* rhombohedral FeBi2ScO6 [R3], uniaxial strain ∥ [0001]: +0.75%: PET-OMat-S (machine-learned potential) (remark: not the ground state) cell volume per atom 13.5 Å³ per atom